formula; case; method; result
aqueous [SiF(OH)4]⁻; trigonal bipyramidal, singlet; B3LYP-D4/C-PCM with no outer waters; "r(Si–F) 1.763 Å; shortest bond distance r(Si–OH) 1.688 Å; largest Si–O(hydroxido) bond distance 1.746 Å"
aqueous [SiF2(OH)2]; tetrahedral, singlet; B3LYP-D4/C-PCM with no outer waters; "r(Si–F) 1.599 Å; r(Si-OH) 1.606 Å"